First-principles data

RbNbI4Cl2 (space group P-1) was studied in GGA-PBEsol, where its nearest-neighbor distance averaged over I atoms equals 2.755 Å. Within HSE, orthorhombic Cs2InCrI3Cl3 (space group Fmm2) is found to have a nearest-neighbor distance averaged over I atoms of 2.784 Å. Within HSE, Cs2RuF2I3Br (space group Fmm2) is found to have a nearest-neighbor distance averaged over I atoms of 2.712 Å.